Simulation summary

## GaAl2B2As5 (R3m)
DD-PBE0 results
calculated largest energy gap near the Fermi level: 0.814 eV
calculated ε(lowest unoccupied) − ε(highest occupied): 0.814 eV

## (110) Sc₄NiCu₃ surface (P4/mmm, No. 123), 4.5 Å thick
HISS results
DOS near E_F (about ±0.2 eV): 0.636 states/eV per atom

## Zn₆S₃SeTe₂ (P1, No. 1), sulfur-site arsenic (site 1 of 3), site fraction 1/6
DFT-r2SCAN results
calculated largest energy gap near the Fermi level: 1.433 eV
calculated ε(lowest unoccupied) − ε(highest occupied): 0.000 eV

## (010) GaAl₃P₂Sb₂ surface (Cm, No. 8), 8.2 Å thick
AM05 results
remark: doubtful: it includes the strain energy of another functional's geometry
surface energy per unit area: 0.64 J m-2

## Zr4RuOs3Fe4Sn4 (P-43m)
DFT-PBEsol results
mean atomic volume: 15.7 Å^3/atom

## α-TeO₂ (P4₁2₁2, No. 92), tellurium-site yttrium, site fraction 1/8
vdW-DF3-opt2 results
remark: doubtful: it includes the strain energy of another functional's geometry
substitutional energy: -6.00 eV

## CoRhCu₂Al₄ (Cmm2, No. 35)
TM results
remark: doubtful: it includes the strain energy of another functional's geometry
alloy formation enthalpy from the Cmme parent compounds RhCuAl₂ and CoCuAl₂: 9.876 meV/atom

## MgCdZn4S6 (R3m), neutral Zn-on-Cd antisite, 48-atom cell, from the pure elements
DFT-r2SCAN results
E_form: -0.50 eV